Hg2ZnS3 in C2, Cd substituting for Hg, 1 in 8; MS-B86bl; calculated widest DOS gap near the Fermi level E_F: 1.745 eV; calculated HOMO-LUMO gap: 1.745 eV
tetragonal Nb5Al3 in #140; PET-OMAD-S (machine-learned potential); elastic stiffness c44: 48.08 GPa; Poisson's ratio from the Hill-averaged bulk and shear moduli: 0.289; polycrystalline longitudinal sound velocity: 5.941 km s⁻¹; aggregate shear-wave velocity V_S: 3.235 km s⁻¹; θ_D^el: 418.7 K